PBEsol gives Pb2PF in R-3m a density of states within about 0.4 eV of the Fermi level of 0.077 states/eV per atom.